DFT results

Pd7Mn3 (#12) | r²SCAN | energy of formation: -0.41 eV/atom
half-Heusler PtScSb | r2SCANh | energy of formation: -1.39 eV/atom